Simulation summary

[PBE0-D3(BJ)//ωB97X-D3(BJ)] gaseous Hf(OH)3, name: trihydroxohafnium (remark: not checked against measurements): vertical ionization energy = 6.70 eV, adiabatic ionization energy = 6.42 eV, vertical electron affinity = 0.23 eV, adiabatic electron affinity = 0.42 eV, anion vertical detachment energy = 1.05 eV